Calculated properties

Compound  Space group  Case  Functional  Energy relative to the unstrained structure [meV atom⁻¹]  ⟨σ∥⟩ (tension positive) [GPa]
La2FeAlO6  R-3  -1% biaxial strain in the (0001) plane  MACE-MPA-0 (machine-learned potential)  2.566  -3.506